First-principles data

| crystal | symmetry | system | experimental value | functional | remark | mean electron mass [m_e] |
|---|---|---|---|---|---|---|
| ScSbSe2Te | R3m | - | - | LDA (VWN) | - | 0.53 |
| Mg2SnGeN4 | Pc | - | - | mBJ | - | 0.30 |
| SnSi3C4 | Amm2 | -0.8% strain applied along the [100] axis | - | GFN1-xTB (tight binding) | - | 0.42 |
| Cs2SnBrClI4 | I4mm | - | - | DFT (r2SCAN) | - | 0.34 |
| WO3 | P4/nmm | -1% biaxial strain in the (001) plane | unstrained WO3 (P21/c): electron mass 0.9 m_e (298 K, approximate value) | DFT (PBE) | doubtful | 0.25 |
| Sn3Si7 | Imm2 | - | - | DFT (PBE) | doubtful | 0.27 |
| SnSiO4 | P-42_1m | +1.5% (001) biaxial strain, out-of-plane dimension fixed | - | DFT (PBE) | - | 0.25 |
| Ge3HfO8 | Immm | -0.75% strain applied along the [010] axis | - | GLLB-SC | - | 0.32 |
| Sc7InN8 | C2/m | under biaxial strain of -1% in the (010) plane | - | DFT (PBEsol) | - | 0.25 |
| AgAlO2 | P6_3/mmc | under biaxial strain of +0.5% in the (0001) plane | - | DFT (PBEsol) | - | 0.50 |
| Pb4S3Te | Cm | - | - | revPBE | - | 0.99 |
| BAl3N4 | C2/m | - | - | DFT (PBEsol) | - | 0.95 |
| Ta2O5 | Cmmm | +0.8% uniaxial strain along [100] | - | DFT (PBEsol) | doubtful | 0.39 |
| InGa7Se8 | P3m1 | - | - | PBE+D3 | - | 0.12 |
| Hf3Si3N8 | Imm2 | at a pressure of 16 GPa | - | DFT (LDA) | - | 0.88 |
| HfSi2N4 | R3m | under biaxial strain of -2% in the (11-20) plane | - | DFT (PBEsol) | - | 0.50 |
| monoclinic MgWO4 | - | under biaxial strain of +1.6% in the (100) plane | - | DFT (PBEsol) | - | 2.38 |
| YSc2InN4 | Pmm2 | +1% biaxial strain in the (001) plane | - | rSCAN | - | 0.31 |
| SiO2 | Imma | under biaxial strain of +0.8% in the (100) plane | SiO2 (amorphous): electron mass 0.5 m_e (film, tunnelling effective mass, thermally grown thin oxide, Fowler-Nordheim tunnelling) | DFT (PBE) | - | 0.61 |
| GeBi3SbTe7 | P3m1 | under biaxial strain of +2.4% in the (0001) plane | - | DFT (LDA) | doubtful: the gap is so narrow that the bands may be inverted | 0.12 |
| fluorite CaF2 | - | at a pressure of 2.5 GPa | - | GLLB-SC | - | 0.62 |
| In2GaAl3N6 | Cm | under biaxial strain of -1.5% in the (001) plane | - | DFT (PBE) | - | 0.19 |
| Ga5AlP6 | Cm | - | - | DFT (PBEsol) | - | 0.20 |
| Ge3Si11 | Imm2 | at 1.5 GPa | - | DFT (PBEsol) | - | 0.28 |